formula & space group & case & theory & remark & result \\
\hline
Ti4SiC3 MAX phase & - & nonmagnetic calculation & r²SCAN & - & atomic volume 12 Å³/atom \\
Co2Si-type dinickel germanide & - & - & LDA & - & total magnetic moment per atom 0.0 μ_B/atom \\
beta-tin tetraborate & - & - & HSE06 with spin-orbit coupling where it matters, at 300 K & - & hole density-of-states effective mass (HSE06) 1.66 m0 \\
Nb3Bi5O15 & Pnc2 & (100) slab, atoms: as cut & r²SCAN+rVV10 & from the mean of two faces 0.8 eV apart & ionization energy (IE) calculated with a semilocal XC functional 3.61 eV; semilocal EA 1.89 eV \\